DFT results

Task: estimate the MACE-MPA-0 (machine-learned potential) result for MgCdHgZnS4 (Pm) (remark: without LO-TO splitting).
Answer: ω_max(Γ) 323 1/cm